Computed values

compound & symmetry & case & theory & direction-averaged surface stress (tensile positive) [N/m] \\
\hline
MnIr$_{5}$ & No. 10 & (100) surface plane, top layer a half layer of Mn, then Ir & r²SCAN & 2.8 \\
ScCuSi & P-62m & (10-10) surface, ending in Sc over Si & r²SCAN & 1.6 \\
AlB2-type HfB$_{2}$ & No. 191 & (10$\bar{1}$1) surface plane, top layer B, then Hf & r²SCAN & 2.9 \\
NiSi & No. 59 & (001) surface plane, top layer Ni, then Si & r²SCAN & 0.9 \\
GdAgSi & No. 189 & (10$\bar{1}$0) surface plane, top layer a half layer of GdAgSi, then Ag & r²SCAN & 0.3 \\
Sr$_{4}$BiPO & No. 107 & (100) surface plane, top layer Sr$_{4}$BiPO, then Sr$_{4}$BiPO & r²SCAN+rVV10 & 0.5 \\
LaRh2SnGe & P4/nmm & (101) surface, ending in La over RhSn & r²SCAN & 1.7 \\
GdZnGa & No. 194 & (10$\bar{1}$0) surface plane, top layer ZnGa, then 2 Gd & r²SCAN & 1.8 \\